Simulation summary

[r²SCAN+rVV10//rev-vdW-DF2] the reaction Ni(CH3N(CH3)CH2CHN(CH3)CH3)Cl2* → NiCl2* + CH3N(CH3)CH2CHN(CH3)CH3* on Ni(111) (remark: the same calculation in rev-vdW-DF2 missed its lab check; the barrier may be far too high, as the path may not begin at the reactant's lowest pose): activation barrier from the adsorbed reactant = 1.04 eV